* CsRbLi2Cl4 in Amm2: PBEsol (remark: doubtful) hole effective mass mh* harmonically averaged over directions 1.508 m_e
* Al2O3 in Cmc2_1, +3% biaxial strain in the (001) plane: DD-r2SCANH calculated band gap 8.16 eV [experimental value: unstrained Al2O3 (α (sapphire), R-3c): band gap = 8.8 eV]
* InAg2BO4 in I-4: SevenNet-0 (machine-learned potential) (remark: doubtful: the cell is unstable against strain in DFT) modulus of rigidity (Hill average) 9.89 GPa, Hill Young's modulus EH 28.87 GPa, second-order elastic constant C11 146.6 GPa, second-order elastic constant C12 109.2 GPa, second-order elastic constant C13 107.3 GPa, second-order elastic constant C33 130.5 GPa
* Mn3Si in Pm-3n: HSE06 (remark: doubtful; without LO-TO splitting) highest optical phonon frequency at Γ 378 cm⁻¹
* GaIrCaSi in R3m: optB88-vdW density of states within about 0.2 eV of the Fermi energy 0.500 states/eV per atom, average electron speed at the Fermi level 6.153 10⁵ m/s
* Zn4FeMn in P4/mmm: HISS (remark: without LO-TO splitting) highest optical phonon frequency at Γ 221 cm⁻¹
* K2Fr2OI2 in I4/mmm: PET-MAD-S 1.6 (machine-learned potential) frequency of the lowest Γ-point optical mode (negative values denote imaginary frequencies) 23.11 cm⁻¹
* Ta4N3 in I4/mmm, +2.4% uniaxial strain along [001]: PBEsol frequency of the lowest Γ-point optical mode (negative values denote imaginary frequencies) -54.63 cm⁻¹
* Ga2Hg2Sr in I4/mmm: HSE06 (remark: without LO-TO splitting) highest optical phonon frequency at Γ 136 cm⁻¹
* IrLiRb2Br6 in P-3m1: PBEsol formation energy from the elements -1.28 eV per atom
* MgZn4S4Te in R3m: PBEsol frequency of the lowest Γ-point optical mode (negative values denote imaginary frequencies) 32.87 cm⁻¹
* Cd4ZnS2Se3 in R3m, +1% biaxial strain in the (0001) plane: HSE06 frequency of the lowest Γ-point optical mode (negative values denote imaginary frequencies) 27.69 cm⁻¹